Computed values

* CuCaP(10-12) surface (P6_3/mmc, no. 194): DFT (r2SCAN) surface energy per unit area 1.0 J/m²
* Na2Cu2MgZnTe4 (Pm): DFT (r2SCAN) heat of formation -0.7 eV atom⁻¹